Calculated properties

Calculations on monoclinic RbMoO3Cl (space group P21/m, No. 11) with r²SCAN yield a mean distance from the Mo site to its 2 nearest neighbours of 1.683 Å.